Computed values

formula, space group, case, functional, remark, result
an interstitial O2 molecule in amorphous InGaZnO4 of low density (5.53 g/cm³), -, "at a site beside a void where it rests at charge 0 as a triplet O2 molecule, with O bonded to no metal, and O bonded to no metal, Fermi level at the conduction band minimum, against O2 gas", DFT-HSE06, "a learned potential made the glass; not checked against measurements, and a related check on crystals missed; without dispersion; one site in one model; includes a lasting rearrangement of the glass", E_f (q = 0) 0.50 eV; E_f (q = -2) -0.94 eV
amorphous SiO2 with 4.1 OH/nm², -, "MoCl5 adsorbed on a full inhibitor layer of tris(dimethylamino)(methyl)silane (bound by SiMe(NMe2)3 + H* → SiC5H15N2* + C2H7N; 1.4 per nm²), 1.45 nm² cell", r2SCAN+rVV10, "not checked against measurements; one patch of a glass that a learned potential made; the adsorbed precursor is ionized, so this holds only at about one per cell; the slab has a lower form", molecular adsorption energy (negative if bound) -0.86 eV
Cu2O(100) with 5.6 bridging OH per nm² (a model of copper's native oxide), -, "bis(ethylcyclopentadienyl)ruthenium adsorbed on a full inhibitor layer of acetylacetone (enol) (bound by Hacac + OH* → C5H7O2* + H2O; 2.8 per nm²), 1.43 nm² cell, gas at 10 Pa", transition-state theory on optB88-vdW//r2SCAN+rVV10, not checked against measurements; with estimated vibrations, "common logarithm of the fraction of sites occupied by the intact molecule at equilibrium at 250 °C, disregarding reactions -7.2"
SiCl4 on the (110) surface of molybdenum, -, -, rev-vdW-DF2, -, ΔZPE_ads 0 eV; q_ads (Bader) -0.22 e; adsorption-induced work function change at a coverage of one adsorbate per 1.12 nm² -0.77 eV; highest harmonic vibrational frequency of the adsorbate 566 cm^-1
NH2NH on acac-precovered Ru(0001) (1.9 acac/nm²), -, "1.59 nm² cell, acac: acetylacetonate", optB88-vdW//rev-vdW-DF2, the same calculation in rev-vdW-DF2 missed its lab check on clean surfaces; the clean surface's cell may differ in width, adsorption energy difference from the bare surface (positive if weaker) 0.13 eV
Ca2Pd2Ag, "Immm, orthorhombic", axes a < b < c, DFT-r2SCAN, -, cell parameter a 4.483 Å; b-axis lattice constant 5.781 Å; lattice parameter c 8.412 Å
the gas-phase abstraction SiH2I2 + H → SiHI2 + H2, -, -, r2SCAN-D4//ωB97X-D3(BJ), the same calculation in ωB97M-V missed its lab check on activation energies, activation enthalpy at 298 K relative to the separated reactants on the doublet surface -15.1 kJ/mol
periodic (111) heterostructure of alternating SrTiO3 and BaTiO3 perovskite layers, -, "3 and 1 cation planes in turn, stress-free, space group Cm", r2SCAN+rVV10, not checked against measurements, average Sr bond length 2.765 Å; minimum bond length around Sr 2.691 Å; effective number of nearest neighbors around Sr 11.9; max. Sr displacement from ideal site 0.08 Å; average Ba bond length 2.790 Å; minimum bond length around Ba 2.741 Å
interstitial H in amorphous In-Zn-O with an In/Zn atomic ratio of 2/1, -, "mean over 9 sites with 3 In around the hydroxyl's O, Fermi level at the conduction band minimum, against ½H2", DFT-HSE06, a learned potential made the glass; not checked against measurements, E_f (q = +1) -1.23 eV
gas-phase reaction AlMe2(OiPr) + H2O → AlMe2(OH) + iPrOH, -, -, r2SCAN-D4//PBE0-D3(BJ), not checked against measurements; the saddle lies below the separated products; the reactants first form a complex; the barrier from the reactants' complex may be much higher, "enthalpy of activation, ΔH‡, at T = 298 K for a single step, with separated reactants as the zero of enthalpy -69.4 kJ/mol"
CO precursor or reactant on an unpassivated β-Si3N4(0001) surface, -, "coverage 0.67 per nm², intact", r2SCAN+rVV10, "the surface is metastable, as it has a lower form", "distortion energy of the surface on adsorption 2.13 eV; ΔE_def of the adsorbate 1.73 eV; interaction term of the adsorption energy, with adsorbate and surface in their deformed geometries -5.86 eV; nonlocal dispersion component of E_ads -0.17 eV; change in zero-point vibrational energy on adsorption 0.12 eV; highest harmonic wavenumber of the adsorbate 1371 cm^-1"
Co(CO)2(NO)* dissociation into Co(CO)2* and NO* on the Co/Si-terminated CoSi2(110) surface, -, -, RPBE//rev-vdW-DF2, -, energy barrier for the surface reaction from the adsorbed initial state 0.42 eV
gaseous GeF4(PH3)⁻, -, "doublet, in loosely held pieces, anion of: tetrafluoro(phosphine)germanium", ωB97X-D3(BJ), -, smallest Ge–F separation 1.772 Å; interatomic distance d(Ge-P) 4.134 Å
monoclinic (P21/c) HfO2 with Mg on 3.12% of the cation sites and compensating vacancies on 1.56% of the O sites, -, "clamped to the polar phase's (111) plane at 0% biaxial strain, in its own lowest orientation, one quasi-random Hf31MgO63 cell", r2SCAN+rVV10, the monoclinic phase is strongly distorted, mean Born dynamical charge of Mg 2.28 e; mean Born dynamical charge of Hf 5.16 e; mean Born dynamical charge of O -2.58 e
CHCHCCCHC(a) → CHCHC(a) + CCHC(a) on the iridium (211) surface, -, -, harmonic transition-state theory on r2SCAN+rVV10//rev-vdW-DF2, the same calculation in rev-vdW-DF2 missed its lab check on barriers, log10 kf(200 °C) in s⁻¹ -1.4; log10 kf(300 °C) in s⁻¹ 1.2; log10 kf(400 °C) in s⁻¹ 2.9; base-10 logarithm of the per-site reverse rate constant in s⁻¹ at 300 °C and unit coverages -4.3
elementary step CH3C(CH2)CH3* + * → CH3C(CH2)CH2* + H* on tetragonal MoSi2(112) with Si termination, -, -, rev-vdW-DF2, not checked against measurements, ΔrE for separately adsorbed species -0.22 eV
third transition state in the aqueous cleavage of the Ge-H bond of GeF3-H by HF2⁻, -, "3 further explicit waters, etchant at 1 mol/L, associative path; at this point: Ge-H breaks and H transfer", ωB97M-V/SMD//B3LYP-D4, -, WBI(Ge–H_leaving) 0.24; IAO partial charge of the central Ge 1.85 e; IAO atomic charge on the departing H atom -0.12 e
zincblende SiGe, -, "B_Ge–Vac_Si complex, an ordered alloy, charge 0, spin 1/2, about Cs symmetry, nucleus: Ge with 3 Si at 2.41 to 2.48 Å, 3.69 Å from the atom with the most spin, mean of 2 alike", PBEsol on HSE06 geometries, "rough, as it's sensitive to the k-mesh; the isotropic part lacks core polarization", ⁷³Ge isotropic HF parameter a -32.1 MHz; ⁷³Ge dipolar hyperfine constant T (A∥ = a_iso + 2T) -1.98 MHz
O-site Cl dopant in a-In2O3, -, "at an O site originally bonded to In at 2.10 Å, In at 2.18 Å, In at 2.21 Å, In at 2.22 Å", DFT-r2SCAN, a learned potential made the glass; not checked against measurements; one site in one model, "V_O filling energy per ½Cl2 (charge +2 vacant, +1 occupied, εF at the CBM, negative if energy is released) -0.77 eV"
monoclinic hafnium oxide, -, "Ta_Hf, with the pure elements as reservoirs", DFT-HSE06, a hybrid suits this metal reservoir poorly; not checked against measurements, "formation energy with the Fermi level at midgap 1.65 eV; equilibrium charge state for a mid-gap Fermi level 1 e; E_f(q = +1, EF = E_VBM) -1.19 eV; E_f(q = 0, EF = E_VBM) 3.37 eV; E_f(q = -1, EF = E_VBM) 8.55 eV"
bare amorphous Al2O3, -, "reaction SiMe3(NMe2) → SiC4H12N* + CH3* (SiMe3(NMe2) = (dimethylamino)trimethylsilane), 1.11 nm² cell, gas at 10 Pa", transition-state theory on optB88-vdW//r2SCAN+rVV10, r2SCAN+rVV10 missed its lab check on sticking probabilities; one patch of a glass that a learned potential made; with estimated vibrations, Arrhenius activation energy referenced to the adsorbed state at 250 °C 1.00 eV; log10 of the forward rate constant from the adsorbed state (s⁻¹) at 250 °C 2.5; log10(k_−1/s⁻¹) for the reverse step at 250 °C -4.5; log10 of the probability of reaction per gas-surface collision at 250 °C -0.1
gas-phase dissociative electron attachment e⁻ + MoCp2F2 → MoCp2F⁻ + F, -, -, B2GP-PLYP-D3(BJ)//ωB97X-D3(BJ), not checked against measurements, 0 K thermochemical threshold energy 3.07 eV
an isolated pair of neutral Ni and In atoms, -, "lowest electronic state found, positive if the In end is positive", scalar-relativistic r2SCAN, -, dipole moment at R = 1.3 Å -0.90 D; dipole moment at R = 1.4 Å 0.74 D; dipole moment at R = 1.5 Å 0.61 D; dipole moment at R = 1.6 Å 0.44 D; dipole moment at R = 1.8 Å 0.08 D; dipole moment at R = 2 Å -0.28 D
"hydroxylated m-ZrO2(-111), bridging OH coverage 4.5 nm⁻²", -, "dimethylbis(methylcyclopentadienyl)hafnium adsorbed, 1.33 nm² cell", HSE06-D3(BJ)//r2SCAN+rVV10, not checked against measurements, molecular adsorption energy (negative if bound) -1.36 eV